Crystal  Symmetry  Method  Calculated direct QP gap (G₀W₀+SOC) [eV]  Calculated Eg,dir − Eg (G0W0+SOC) [eV]
rhombohedral NaTlCl2  R-3m  G0W0 from r2SCAN (with r2SCAN's spin-orbit coupling added)  5.54  0.70
tetragonal NaLuO2  I41/amd  G0W0 from r2SCAN (with r2SCAN's spin-orbit coupling added)  6.44  0.00
tetragonal CsLi3Hg2S4  I-4m2  G0W0 from r2SCAN (with r2SCAN's spin-orbit coupling added)  2.66  0.00
orthorhombic CsNaHg2S3  Pmm2  G0W0 from r2SCAN (with r2SCAN's spin-orbit coupling added)  1.87  0.02
Tl2BrCl  Fm-3m  G0W0 from r2SCAN (with r2SCAN's spin-orbit coupling added)  3.08  0.37
ZnF2  Pa-3  G0W0 from r2SCAN (with r2SCAN's spin-orbit coupling added)  7.79  0.00
rhombohedral NaBiHf2O6  R3  G0W0 from r2SCAN (with r2SCAN's spin-orbit coupling added)  4.46  0.05
orthorhombic BiCdO2Br  Cmcm  G0W0 from r2SCAN (with r2SCAN's spin-orbit coupling added)  3.12  0.00